SiO2(101) (α-cristobalite, 4.9 single silanols/nm²), band of the O-H stretch of OH bonded to Hf (the 3rd highest in wavenumber of 3 such; one mode per cell) at the reacting site before the step Hf-O-H* + Hf(NMe2)4 → Hf-O-Hf(NMe2)3* + HNMe2 (earlier: HfCl4 binds at O-H and loses Cl as HCl, then H2O replaces the grafted group's Cl with OH, releasing HCl (three times)), 1.6 nm² cell by rev-vdW-DF2 → mean length of the stretching bonds 0.973 Å